First-principles data

[r2SCAN] NbP (I41md), free-standing 1.09 nm thick (112) film, 10 atomic layers, unlike faces with the top one Nb-terminated, with 3.4 O atoms/nm² adsorbed in an ordered layer on the top face, 300 K, current along [1-10] (remark: not checked against measurements; for the clean film: magnetic here, unlike the bulk, perhaps spuriously; for the clean film: functionals differ widely on its moments): ballistic conductance relative to the clean film along the same crystal direction = 0.807